Crystal, Case, Functional, Ionization potential [eV]
Zr3Se4Te2, "S substituting for Te in a sheet, 25% S", LDA, 5.4